| Compound | Symmetry | Case | Theory | Remark | Result |
|---|---|---|---|---|---|
| Pd3PtSe4S4 | P-1 | - | MACE-MPA-0 (machine-learned potential) | doubtful: it relaxed to a cell whose proportions differ from the given one's by over 8% | speed of sound (shear waves, polycrystal) 1.806 km s⁻¹; Debye temperature from elastic wave velocities 208.0 K |
| MoWTe4 | P-1 | neutral missing Te atom (v_Te) (site 1 of 4), 24 atoms per supercell, pure elements as reference | PET-OMat-S (machine-learned potential) | doubtful: it includes the strain energy of another functional's geometry | E_form 2.98 eV |
| CaGa | Cmcm | (100)-oriented surface, thickness t = 5.9 Å | DFT (PBE) | - | WF 3.00 eV |
| NaLiGe2Ta2O10 | C2 | - | DFT (PBE) | doubtful: it includes the strain energy of another functional's geometry | energy of mixing ΔE_mix (reference states: NaGeTaO5 and LiGeTaO5, both in space group C2/c) 19.95 meV/atom |
| CrBr3 | - | sheet | PET-OMat-S (machine-learned potential) | - | E_form -0.97 eV per atom |
| Fe | Fm-3m | substitutional Cu (Cu_Fe), 1 of 27 replaced | MS2 | doubtful | N(E) within ~0.4 eV of E_F 1.474 states/eV per atom |
| MnPdSi | P-62m | - | DFT-LDA | - | cell volume per atom 13.2 Å³/atom |
| In2AlNP2 | P3m1 | - | PET-OMat-S (machine-learned potential) | - | cell volume per atom 21.0 Å³/atom |